Calculated properties

Formula  Symmetry  Theory  Net magnetic moment [μB/atom]
WMoO3  R3c  r2SCAN+U  0.00
CsK2AuO2  Pnnm  r²SCAN  0.00
PtLiAs  Cmcm, No. 63  r²SCAN  0.00
Cu2BaS4  P4_2/mnm, No. 136  r²SCAN  0.00